When the Ru-decorated Σ7(321)/[-111] STGB in fcc-Rh (substituting for Rh, 3.7 solute atoms per nm²) is calculated with PBEsol + Landauer transport (remark: the same calculation in r2SCAN missed its lab check on pure metals' clean boundaries; may not be converged), the ΔRA relative to the clean boundary is 0.034 fΩ m², the RA product is 0.541 fΩ m², the average probability of electron reflection is 55.4 % and the area-normalized Landauer conductance is 1.024 ×10¹⁵ S/m².

We ran r2SCAN ΔSCF on r2SCAN+rVV10 geometries on a C atom (in C4H10AlO3; bonded to 2 H, C and Al; one of 2 alike) of the adsorbed product of the step O-AlEt2* + O3 → O-AlEt(CH2CH2-OOOH)* (earlier: AlEt3 monomer binds at O-H and loses Et as C2H6) on (101) surface of α-cristobalite SiO2 with a single-silanol density of 4.9 nm⁻² (coverage 0.61 per nm²) (remark: not checked against measurements; the product may have lower forms) and found that its C 1s core-level shift vs. C bonded to 2 H, C and Al in gas-phase Al(C2H5)3 is -0.22 eV, its C 1s initial-state shift vs. C bonded to 2 H, C and Al in gas-phase AlEt3 is 0.36 eV and its final-state effect on the C 1s core-level binding-energy shift relative to C bonded to 2 H, C and Al in gas-phase Al(C2H5)3 is -0.58 eV.

When SiH2I2* → SiHI2* + H* on a RuSi(110) slab (CsCl type, Ru/Si-terminated) with a preadsorbed Si coverage of 14.4 nm⁻² (0.97 nm² cell) is calculated with harmonic transition-state theory on r2SCAN+rVV10//rev-vdW-DF2 (remark: the same calculation in rev-vdW-DF2 missed its lab check on clean surfaces' barriers; the surface itself rearranges), the log10 k_fwd (s⁻¹) at 200 °C is 6.2, the log10 k_fwd (s⁻¹) at 300 °C is 7.3, the log10 k_fwd (s⁻¹) at 400 °C is 8.1, the log10 of the reverse rate constant in s⁻¹ at 300 °C, per site at unit coverages is 3.1 and the log₁₀ of the surface reaction probability per collision from the gas phase at 300 °C is -5.1.

We ran HSE06 (partly with r2SCAN force constants) + T-matrix and Boltzmann transport on a substitutional Cl impurity at the C site in 4H-SiC (4H polytype, hexagonal (h) C site, neutral, 1 unpaired electron, 1e20 defects/cm³, averaged over directions) (remark: the same calculation in r2SCAN missed its lab check; leaves out scattering by the defect's spin or reorientation; from a small supercell, whose images affect the defect strongly) and found that its lattice thermal conductivity at 300 K with defect scattering from the mass difference only is 350 W/(m K) and its phonon thermal conductivity at 300 K with defect-induced force-constant changes but no mass difference is 260 W/(m K).

We ran PBEsol (partly with r2SCAN force constants) + T-matrix on a substitutional Bi impurity at the Zn site in B4 ZnO (charge +1) (remark: not checked against measurements; the defect's scattering is probably a little low; a charged defect's resonance can depend on the cell's size) and found that its lowest resonance frequency in phonon scattering from the phase shifts, including broad resonances is 1.4 THz.

We ran harmonic transition-state theory on RPBE//rev-vdW-DF2 on the surface reaction CH3CH2CH2C_ads → CH3CH2CHC_ads + H_ads on single-crystal Ir(100) and found that its log10 k_fwd (s⁻¹) at 200 °C is 6.9, its log10 k_fwd (s⁻¹) at 300 °C is 8.0, its log10 k_fwd (s⁻¹) at 400 °C is 8.8 and its log10 of the reverse rate constant in s⁻¹ at 300 °C, per site at unit coverages is 7.3.

We ran harmonic transition-state theory on r2SCAN+rVV10//rev-vdW-DF2 on the reaction Ni(CH3N(CH3)CH2C(CH3)O)(dmap)* → Ni(dmap)* + CH3N(CH3)CH2C(CH3)O* on Al-terminated Ni2Al3(10-11) (dmap: 1-dimethylamino-2-propoxide) (remark: the same calculation in rev-vdW-DF2 missed its lab check on barriers) and found that its log10 of the reverse rate constant in s⁻¹ at 300 °C, per site at unit coverages is -3.7.

We ran r2SCAN+rVV10 on the removal of one surface atom as InF(g) on initially bare InP(110), after adsorbing 20.4 F per nm² (1.47 nm² cell) (remark: not checked against measurements; a rebuilt layer, which a real surface needn't reach; an upper bound) and found that its removal energy at the easiest site found, with any ligands taken from the surface is 4.29 eV.

When the etch step (*Ge)2(*GeBr)GeBr + MeOH(g) → (*Ge)2(*GeBr)Ge(OCH3) + HBr(g) (MeOH replacing Br) on Br/Ge(100)-(2×1) with Br-Ge-Ge-Br dimers (1.28 nm² cell) is calculated with r2SCAN+rVV10 (remark: the saddle may be that of another motion), the ΔZPE‡ (relative to the adsorbed state) is -0.08 eV and the ΔE_ZPE of the transition state vs. separated reactants is -0.07 eV.

When the etch step *Hf + *OH + HF(g) + HF(g) → *Hf-F + HF(g) + H2O(g) (HF turning OH into H2O, with a second HF as the proton's relay) on amorphous HfO2 with an OH coverage of 6.7 nm⁻² (1.19 nm² cell) is calculated with r2SCAN+rVV10 (remark: not checked against measurements; one patch of a glass that a learned potential made), the initial-state coadsorption energy E_coads for both molecules (negative values indicate binding) is -1.54 eV, the E_rxn, isolated reactants to isolated products is 0.49 eV, the reaction energy from the separated reactants to the separated products, at the best site found is -0.75 eV and the reaction energy before product desorption, relative to the separated reactants is -1.57 eV.

We ran r2SCAN on an O vacancy with 2 N in place of 2 O beside it near the interface of orthorhombic Hf0.5Zr0.5O2(100) on amorphous Al2O3 (0.7 Å into the amorphous Al2O3 from interface 1) (remark: one site in one model; one charge is only metastable; the glass itself may hold the carrier; the same calculation in HSE06 missed its lab check) and found that its trap level E_t(0/-1) referenced to E_V of orthorhombic Hf0.5Zr0.5O2 is 4.60 eV and its trap level E_t(-1/-2) referenced to E_V of orthorhombic Hf0.5Zr0.5O2 is 4.80 eV.

When a substitutional Sn impurity at the Ga site complexed with H in an interstitial position in wurtzite GaN (#186) (net spin 0 μB at charge +2 and 1 μB at charge +1, in a metastable form at charge +2) is calculated with r2SCAN (remark: one charge is never the lowest (negative U); the pair isn't bound at some charges; one vibration describes it poorly; such values missed their lab check), the mean number of phonons emitted (Huang–Rhys factor) on relaxing in charge state +2 from the charge +1 geometry is 30, the effective phonon energy ħΩ in charge state +2, along the +2/+1 configuration coordinate is 41 meV and the effective phonon energy ħΩ in charge state +1, along the +2/+1 configuration coordinate is 49 meV.

When the aqueous reaction Si(NH2)3(OSi(OH)3) + H3PO4 → Si(OH)(NH2)3 + Si(OH)3(OP(O)(OH)2) (undissociated molecules at 1 mol/L in pure water, no explicit solvent) is calculated with LC-ωPBE-D3(BJ)/SMD//B3LYP-D4 (remark: checked against only a few measurements), the reaction free energy at 25 °C is 15.1 kJ mol⁻¹.

We ran LAK with a full core hole on r2SCAN geometries on an O atom (neighbours Zn at 1.93 Å (which has 4 O), Zn at 1.93 Å (4 O), Zn at 1.93 Å (4 O)) in amorphous In-Ga-Zn oxide (In:Ga:Zn = 2:1:3) (defect-free, quenched sample 2, 1 eV broadening, energy scale calibrated to ZnO's measured peak) (remark: such values missed their lab check; a learned potential made the glass) and found that its O K-edge absorption onset at a cross section of 0.25 Mb is 531.54 eV, its normalized first moment of the O K-edge XAS spectrum over 528–548 eV is 538.35 eV, its photon energy of the 1st of 2 absorption maxima at the oxygen K edge is 536.7 eV and its O K-edge XAS peak position (peak 2 of 2) is 540.3 eV.

When one CO molecule in glassy GeS2 (at one cell's lowest site, centred 2.98 Å from the nearest atom of the undisturbed glass, closest contact C to Ge 2.40 Å) is calculated with r2SCAN+rVV10 (remark: not checked against measurements; a learned potential made the glass), the solution energy (relative to the free gas, negative if bound) is -0.31 eV and the change in zero-point energy on dissolution is 0.04 eV.

When a Zn atom (bonded to 4 O; to 5 O without the defect; 2.93 Å from the defect) at an O vacancy (charge +2; the missing O was bonded to 2 In and 1 Ga; nearest metals Ga at 1.3 Å, In at 2.4 Å, In at 2.5 Å, Zn at 2.9 Å and In at 3.3 Å) in amorphous oxide with a metal composition of In:Ga:Zn = 10:1:1 is calculated with HSE06 on r2SCAN geometries (remark: such values missed their lab check; a learned potential made the glass; includes a lasting rearrangement of the glass), the electric quadrupole interaction constant C_Q(⁶⁷Zn) is 15.9 MHz.

When P on Si's site next to a vacancy of O in ZrSiO4 (I41/amd) (charge +1, atom: O with 1 P at 1.60 Å and 2 Zr at 2.28 Å, 1.6 Å from the defect) is calculated with HSE06 ΔSCF on r2SCAN geometries (remark: such values missed their lab check), the O 1s core-level shift relative to the perfect crystal is 0.60 eV.

When an In atom (bonded to 4 O and 1 H; to 6 O without the defect; 1.92 Å from the defect) at an O vacancy holding one H (charge -1; as H on metal; the missing O was bonded to 3 In and 1 Ga; nearest metals Ga at 1.8 Å, In at 2.2 Å, In at 2.4 Å, In at 2.5 Å and Ga at 3.4 Å) in amorphous oxide with a metal composition of In:Ga:Zn = 2:1:2 is calculated with HSE06 on r2SCAN geometries (remark: such values missed their lab check, which had only other elements; a learned potential made the glass; it may ionize in a larger cell; metals trap two of the electrons, and in HSE06 such forms are almost never as stable as charge +1), the ¹¹⁵In nuclear quadrupole coupling constant (C_Q) is 245 MHz.

When the reaction CH3I* → CH3* + I* on Al-terminated D023-ZrAl3(110) is calculated with rev-vdW-DF2, the carbon-iodine distance in the activated complex (bond being broken) is 2.64 angstrom, the ν‡ (magnitude of the imaginary frequency, fixed slab) is 296 cm-1, the net adsorbate charge at the transition state from Bader analysis is -0.54 e and the zero-point energy correction to the forward activation energy is -0.06 eV.

When C in an interstitial position complexed with a vanadium vacancy in tetragonal Al3V (#139) (D022 structure) is calculated with PBEsol + defect scattering theory (remark: not checked against measurements; only the initial slope, as a whole at.% may add far less; may not be converged with the cell's size; probably only metastable against splitting into two defects), the Tr(Δρ_0)/(3c) (c → 0) is 415 μΩ cm per at.%.

When the gas-phase protolysis SiH2(CH3)(N(CH3)2) + H2 → SiH3N(CH3)2 + CH4 is calculated with ωB97X-D3(BJ), the activation entropy at 298 K and 1 bar relative to the separated reactants on the singlet surface is -123.5 J/(mol K) and the ΔZPVE from the separated reactants to the singlet TS is 15.0 kJ mol⁻¹.

We ran PBE0-D3(BJ)//ωB97X-D3(BJ) on the gas-phase dissociative electron attachment e⁻ + Si(OMe)3(acac) → Si(OMe)3⁻ + acac (acac: acetylacetonato) (remark: not checked against measurements) and found that its thermodynamic energy threshold E_thr at 0 K is 2.91 eV.

When polar orthorhombic (Pca21) ZrO2 with Sc on 6.25% of the cation sites and H on 3.12% of the anion sites (stress-free, one quasi-random Zr30Sc2O62H2 cell) is calculated with PBEsol (remark: not checked against measurements), the B_VRH is 203 GPa and the shear modulus G (VRH) is 100 GPa.

When Zn2SnO4 (P4122) with 12.5% Ta substitution for Zn (3.1×10²¹ cm⁻³) (periodic array of neutral dopants, site beside 6 O, at the undoped r2SCAN lattice, site symmetry 1, no spin-orbit coupling) is calculated with LAK on r2SCAN geometries (remark: not checked against measurements; its carriers are neither clearly free nor bound), the theoretical centre of gravity of the lowest majority-spin impurity band in the gap above the valence-band edge is 0.21 eV, the theoretical bottom of the lowest in-gap impurity band (majority spin) above the VBM is 0.07 eV, the theoretical maximum energy of the lowest majority-spin defect band in the gap above the valence band edge is 0.33 eV, the occupied fraction of the lowest majority-spin defect band in the energy gap is 100 %, the localization on Ta of the lowest majority-spin impurity band in the gap is 1 % and the Ta-neighbor share of the lowest majority-spin in-gap impurity band is 9 %.